Computed values

| compound | symmetry | method | enthalpy of formation [eV per atom] |
|---|---|---|---|
| Ta2Co3NiSi6 | R3m, No. 160 | DFT-PBEsol | -0.4 |